Calculated properties

compound	symmetry	functional	remark	result
Li2Ag2TiSe4	C222	HSE	doubtful: it includes the strain energy of another functional's geometry	formation enthalpy -0.84 eV per atom
Ta3Rh	Pm-3n	HSE	-	mean density of states in a window of roughly ±0.2 eV centred on EF 0.273 states/eV per atom